| crystal | case | method | remark | result |
|---|---|---|---|---|
| initially bare 4H-SiC(11-20) after adsorption of 7.5 F per nm² | removal of one surface atom as SiF(g), surface unit cell of 1.07 nm² | rev-vdW-DF2//r²SCAN+rVV10 | not checked against measurements; an upper bound | energy cost of removal at the easiest site found, with any ligands abstracted from the surface 3.97 eV |
| isolated Sb atom on 2×1-reconstructed Si(100) with each dimer atom capped by one Cl | - | PBEsol | the same calculation in r2SCAN+rVV10 missed its lab check on barriers; the adatom is metastable, as it's lower once it enters or rearranges the surface | adatom migration barrier for hopping in the most favourable direction 0.023 eV; hopping diffusion barrier along the second easiest direction 0.035 eV |
| single gas-phase pair of neutral La and Re atoms | spin treatment: unrestricted, state: lowest found | scalar-relativistic r²SCAN | - | ⟨S²⟩ at 0.4 Å 2.01; ⟨S²⟩ at 0.45 Å 2.00; ⟨S²⟩ at 0.5 Å 2.02; ⟨S²⟩ at 0.6 Å 1.01; ⟨S²⟩ at 0.7 Å 1.00; ⟨S²⟩ at 0.8 Å 1.01 |
| Ir(hfac)(CO)2 adsorbed on Ir(111) precovered with 7.4 Si per nm² | 1.61 nm² cell, hfac: hexafluoroacetylacetonate | RPBE//rev-vdW-DF2 | the same calculation in rev-vdW-DF2 missed its lab check on clean surfaces; the surface itself rearranges | ΔE_ads (negative for stable adsorption) -1.25 eV; change in adsorbate binding energy from the clean surface (positive = weakened, negative = strengthened) -1.18 eV |